Computed values

| Compound | Space group | System | Method | Remark | Result |
|---|---|---|---|---|---|
| Ni3Bi2Se2 | I213 | neutral Se vacancy, 28-atom cell | PBEsol | - | density of states within about 0.4 eV of the Fermi level 0.456 states/eV per atom |
| tetragonal Sc12ZrAl3 | P4/mmm, tetragonal | Va(Al)× (site 2 of 2), 32-atom cell | PBEsol | - | density of states within about 0.4 eV of the Fermi level 1.436 states/eV per atom |
| rhombohedral Y8SiAs4S3 | R-3m, rhombohedral | S(As)× (site 1 of 2), 32-atom cell | HSE06 | - | density of states within about 0.4 eV of the Fermi level 0.227 states/eV per atom |
| hexagonal SrPdGa | P-62m, hexagonal | - | HSE06 | - | density of states within about 0.4 eV of the Fermi level 0.432 states/eV per atom |
| FeNiPt5 | Imm2 | - | PBEsol | - | density of states within about 0.4 eV of the Fermi level 1.274 states/eV per atom; spin polarisation near the Fermi level -14.08 %; largest spin moment on one atom 2.962 μB; energy of mixing from FeNi6 and FePt6 in the Immm structure -14.86 meV/atom |
| hexagonal ZrNbAlC | P63mc, hexagonal | Ga(Al), 1 in 8 | PBEsol | - | density of states within about 0.4 eV of the Fermi level 0.350 states/eV per atom |
| tetragonal MnPd14Ga | P4/mmm, tetragonal | Zn(Pd) (site 2 of 5), 1 in 28 | AM05 | - | density of states within about 0.4 eV of the Fermi level 1.092 states/eV per atom; spin polarisation near the Fermi level 0.10 %; largest spin moment on one atom 3.820 μB |
| monoclinic NiCu3 | C2/m, monoclinic | Va(Cu)× (site 3 of 3), 32-atom cell | LDA | - | density of states within about 0.4 eV of the Fermi level 0.570 states/eV per atom |
| tetragonal Hf5Rh4Zn | P4/mmm, tetragonal | Nb(Hf) (site 1 of 3), 1 in 20 | PBEsol | - | density of states within about 0.4 eV of the Fermi level 0.762 states/eV per atom |
| Cr3Si | Pm-3n | Pd substituting for Si, 1 in 8 | rVV10 | - | density of states within about 0.4 eV of the Fermi level 0.728 states/eV per atom |
| trigonal Hf3ZrSb2As2 | P3m1, trigonal | Va(Sb)× (next to 6 Hf), 32-atom cell | N12 | - | density of states within about 0.4 eV of the Fermi level 0.396 states/eV per atom |
| monoclinic MgY8S4 | C2/m, monoclinic | Mg(Y)× (site 1 of 2), 26-atom cell | r2SCAN | - | density of states within about 0.4 eV of the Fermi level 0.687 states/eV per atom |
| Hf6CN5 | P2/m | neutral C-on-N antisite (site 3 of 3), 24-atom cell | r2SCAN | - | density of states within about 0.4 eV of the Fermi level 0.219 states/eV per atom |
| trigonal Hf3ZrS5Te3 | P3m1, trigonal | - | r2SCAN | - | density of states within about 0.4 eV of the Fermi level 0.199 states/eV per atom |
| tetragonal Ta4CuTe4Se4 | I-4m2, tetragonal | - | r²SCAN+D3(BJ)-ATM+SOC | - | density of states within about 0.4 eV of the Fermi level 0.657 states/eV per atom |
| Sr2PtNi3Sb4 | P-4m2 | neutral Sb vacancy (site 2 of 3), 30-atom cell | PBEsol | - | density of states within about 0.4 eV of the Fermi level 0.591 states/eV per atom |
| orthorhombic Mg5PbNb2Ir8 | Cmmm, orthorhombic | middle pair | PBEsol | doubtful: the average over energy may be far from the value at the Fermi level itself, and can even change the other way | density of states within about 0.4 eV of the Fermi level 0.403 states/eV per atom |
| hexagonal YOs3B2 | P6/mmm, hexagonal | Va(Y)×, 36-atom cell | r2SCAN | - | density of states within about 0.4 eV of the Fermi level 0.643 states/eV per atom |
| BaNi2Si | P63/mmc | neutral Si vacancy, 32-atom cell | TM | - | density of states within about 0.4 eV of the Fermi level 0.722 states/eV per atom |
| trigonal Fe3Co3Ni4 | P3m1, trigonal | - | PBEsol | - | density of states within about 0.4 eV of the Fermi level 1.133 states/eV per atom; spin polarisation near the Fermi level -37.87 %; largest spin moment on one atom 2.362 μB |
| monoclinic La4IrSe2S | P2/m, monoclinic | - | PBEsol | - | density of states within about 0.4 eV of the Fermi level 0.692 states/eV per atom |
| tetragonal Ba2AuGa3Ge4 | P-4m2, tetragonal | Au(Ga)× (5-fold site), 40-atom cell | r2SCAN | - | density of states within about 0.4 eV of the Fermi level 0.310 states/eV per atom |
| rhombohedral BaPdZn2 | R3m, rhombohedral | Hg(Zn) (site 2 of 2), 1 in 16 | LDA | - | density of states within about 0.4 eV of the Fermi level 0.510 states/eV per atom |
| trigonal Ti3VAl2C2 | P-3m1, trigonal | Ta(Ti) (site 3 of 3), 16.7% Ta | LDA (VWN) | - | density of states within about 0.4 eV of the Fermi level 0.443 states/eV per atom |
| cubic Laves phase TaCo2 | - | - | PBEsol | - | density of states within about 0.4 eV of the Fermi level 1.396 states/eV per atom; spin polarisation near the Fermi level -10.22 %; largest spin moment on one atom 0.299 μB |
| monoclinic Mg6ZnAl | C2/m, monoclinic | Va(Mg)× (next to 2 Al, 8 Mg and 2 Zn), 32-atom cell | mBEEF | - | density of states within about 0.4 eV of the Fermi level 0.386 states/eV per atom |
| monoclinic Sc4CrCuC4 | Cm, monoclinic | - | r2SCAN | doubtful: the average over energy may be far from the value at the Fermi level itself, and can even change the other way | density of states within about 0.4 eV of the Fermi level 0.399 states/eV per atom |
| Ir2Zn2Ga | P4/mbm | Sn substituting for Zn, 1 in 12 | HSE06 | - | density of states within about 0.4 eV of the Fermi level 0.211 states/eV per atom |
| tetragonal Ag5InSn | P4/mmm, tetragonal | Va(Sn)×, 28-atom cell | r2SCAN | doubtful | density of states within about 0.4 eV of the Fermi level 0.349 states/eV per atom |
| orthorhombic Hf3CSb | Cmcm, orthorhombic | - | HSEsol | - | density of states within about 0.4 eV of the Fermi level 0.317 states/eV per atom |
| trigonal Nb2Sn2S7Se | P3m1, trigonal | S(Sn)× (site 2 of 2), 36-atom cell | LDA | - | density of states within about 0.4 eV of the Fermi level 0.344 states/eV per atom |
| Zr2Br3Cl3 | P-62m | F substituting for Cl, 1 in 9 | rVV10 | - | density of states within about 0.4 eV of the Fermi level 0.627 states/eV per atom |